Computed values

Q: What does N12 give for BaGaNbO6Sr in F-43m, #216 (1 + 1 superlattice) (remark: doubtful)?
A: The mean electron mass is 1.41 m_e.

Task: estimate the optB88-vdW result for ClH2I3Y2 in P3m1, #156.
Answer: mean electron mass 1.03 m_e

Task: estimate the r²SCAN result for F2SSc2Se in P4mm, #99 (1 + 1 superlattice).
Answer: mean electron mass 0.50 m_e

Q: What does PBEsol+D3 give for InS in Pnnm (remark: doubtful: it relaxed to a cell whose proportions differ from the given one's by over 8%)?
A: The mean electron mass is 0.22 m_e.
When it is measured, the electron mass is 0.4 m_e (orthorhombic).

Q: What does r²SCAN give for alpha-cristobalite SiO2 in P41212?
A: The mean electron mass is 0.53 m_e.
In the lab, SiO2 (amorphous) shows an electron mass of 0.5 m_e (film, tunnelling effective mass, thermally grown thin oxide, Fowler-Nordheim tunnelling).

Q: What does r²SCAN give for BaSrSe4Te2 in P-4 (1 + 1 superlattice)?
A: The mean electron mass is 0.76 m_e.

Q: What does PBEsol give for Ca2CdZnS4 in Pmm2?
A: The mean electron mass is 0.25 m_e.

Task: estimate the PBEsol result for BeCa2H2MgSb2 in P3m1, #156 (1 + 1 superlattice).
Answer: mean electron mass 0.36 m_e

Task: estimate the LAK result for Cd2GeN4Si in P2221, #17 (2 + 2 superlattice).
Answer: mean electron mass 0.22 m_e

Q: What does rev-vdW-DF2 give for SSeZr in R-3m, #166 (2 + 2 superlattice)?
A: The mean electron mass is 0.46 m_e.

Task: estimate the r²SCAN result for CsTlNiSe2 in Imm2.
Answer: mean electron mass 0.64 m_e

Q: What does r²SCAN give for C2SSeY4 in R3m, #160 (2 + 2 superlattice)?
A: The mean electron mass is 0.30 m_e.

Task: estimate the PBEsol result for MgN3PZn in Cm, #8 (1 + 1 superlattice).
Answer: mean electron mass 0.34 m_e

Q: What does PBEsol give for CaMg2S3 in P-3m1, #164?
A: The mean electron mass is 0.47 m_e.

Q: What does r2SCAN+rVV10 give for ClH2I3Lu2 in P3m1, #156?
A: The mean electron mass is 0.77 m_e.

Q: What does MGGAC give for zincblende boron arsenide?
A: The mean electron mass is 0.29 m_e.

Q: What does HSE06 give for At4CdMg in I-4, #82 (1 + 1 superlattice)?
A: The mean electron mass is 0.26 m_e.

Q: What does LDA give for Cd2HgS4Zn in Pm, #6 (1 + 1 superlattice)?
A: The mean electron mass is 0.09 m_e.

Task: estimate the PBEsol result for wolframite-type MgWO4 in P2/c.
Answer: mean electron mass 2.18 m_e

Q: What does PBEsol give for Ag2Au2GeO4Sn in P-1, #2 (2 + 2 superlattice)?
A: The mean electron mass is 0.52 m_e.

Task: estimate the PBEsol result for NaLiB2C2 in P-6m2 (2 + 2 superlattice).
Answer: mean electron mass 0.28 m_e

Q: What does TASK give for ScInN2 in P-4m2 (1 + 1 superlattice)?
A: The mean electron mass is 0.30 m_e.

Q: What does rev-vdW-DF2 give for O2PbSn in Pmn21, #31 (2 + 2 superlattice)?
A: The mean electron mass is 0.35 m_e.

Q: What does revTPSS give for NaYbSe2 in P63/mmc?
A: The mean electron mass is 0.50 m_e.

Task: estimate the HSE06 result for Rb2ZrI3Br3 in R3m (1 + 1 superlattice) (remark: doubtful).
Answer: mean electron mass 1.43 m_e

Task: estimate the AM05 result for AuC4CuRb2 in P4/mmm, #123 (1 + 1 superlattice).
Answer: mean electron mass 0.44 m_e

Task: estimate the HLE16 result for As2BaCaCd2MgSb2Sr in Cm, #8 (1 + 1 superlattice).
Answer: mean electron mass 0.40 m_e

Task: estimate the MS-PBEl result for SiGeSe2S2 in P21 (2 + 2 superlattice).
Answer: mean electron mass 1.12 m_e

Q: What does rev-vdW-DF2 give for Br4H2LuSc in P-6m2, #187 (1 + 1 superlattice) (remark: doubtful)?
A: The mean electron mass is 2.24 m_e.

Task: estimate the PBEsol result for C2CdHgN4 in R-3m, #166 (2 + 2 superlattice).
Answer: mean electron mass 0.82 m_e

Q: What does PBEsol give for ZnCdC2N4 in P-3m1 (3 + 3 superlattice)?
A: The mean electron mass is 0.69 m_e.

Q: What does PBEsol give for MgMnO8W2 in P-1, #2 (2 + 2 superlattice) (remark: not the ground state; doubtful)?
A: The mean electron mass is 4.13 m_e.